First-principles data

- amorphous Ta3N5, reaction Ta-N + HBr → Ta-Br + H-N of one molecule with one Ta-N bond, at one 1.9 Å bond picked for a low transition state, with the attacked Ta bonded to 6 N, and the leaving N to 2 Ta at an angle of 145° to the bond, in the product: r2SCAN+rVV10 (remark: a learned potential made the glass; other bonds change too; the molecule splits at another bond first; the attacked bond doesn't fully break) atoms-in-molecules (AIM) charge on the Ta undergoing attack 2.61 e, partial charge (Bader) on the leaving N -1.44 e, Bader charge on the Br atom of the molecule -0.49 e, QTAIM charge of the transferred H atom 0.44 e